Crystal; System; Functional; Remark; Fermi-referenced Mo 3d5/2 XPS binding energy calibrated to a single measured peak [eV]; XPS chemical shift of Mo 3d5/2 from the substrate component [eV]
adsorbate-free Mo (110) facet; "surface Mo atom (bonded to 10 Mo, and to Si of the adsorbate; 0.1 Å above the adsorbate-free surface's top heavy atom; one of 2 alike) beside reacted SiH2I2 (split into Si (on Mo), 2 × H (on Mo) and 2 × I (on Mo)), at a coverage of 0.89/nm²"; RPBE ΔSCF on r2SCAN+rVV10 geometries; "its lab check passed, but had no case like this; other products may be lower"; 227.80; -0.10